Simulation summary

- FeVSe₂ (iron vanadium selenide) (No. 14): r2SCAN+rVV10 out-of-plane distance between a layer's outermost nuclei 4.03 Å, bulk interlayer spacing 6.61 Å, closest atomic contact between neighboring layers 3.73 Å
- AuGaI₂Br₂ (No. 1): r2SCAN+rVV10 out-of-plane distance between a layer's outermost nuclei 3.56 Å, bulk interlayer spacing 5.41 Å, closest atomic contact between neighboring layers 3.44 Å
- GeAsSe (Pnna): r2SCAN+rVV10 out-of-plane distance between a layer's outermost nuclei 3.38 Å, bulk interlayer spacing 5.95 Å, closest atomic contact between neighboring layers 3.65 Å
- CaCd3Br8 (R-3m): r2SCAN+rVV10 out-of-plane distance between a layer's outermost nuclei 3.17 Å, monolayer strain on release from the crystal 0.0 %, bulk interlayer spacing 6.31 Å, closest atomic contact between neighboring layers 3.87 Å
- Ti₂VCl₆ (titanium vanadium chloride) (No. 12): r2SCAN+U+rVV10 out-of-plane distance between a layer's outermost nuclei 2.83 Å, monolayer strain on release from the crystal 0.0 %, bulk interlayer spacing 5.80 Å, closest atomic contact between neighboring layers 3.65 Å
- Co(C2H8N2)(C2O4) (P-1): r2SCAN+rVV10 out-of-plane distance between a layer's outermost nuclei 2.67 Å, bulk interlayer spacing 4.08 Å, closest atomic contact between neighboring layers 2.11 Å
- PdGeO4 (C2/m): r2SCAN+rVV10 out-of-plane distance between a layer's outermost nuclei 1.96 Å, bulk interlayer spacing 4.39 Å, closest atomic contact between neighboring layers 2.97 Å
- Ni₃MnTe₈ (nickel manganese telluride) (No. 12): r2SCAN+rVV10 out-of-plane distance between a layer's outermost nuclei 2.88 Å, bulk interlayer spacing 5.43 Å, closest atomic contact between neighboring layers 3.47 Å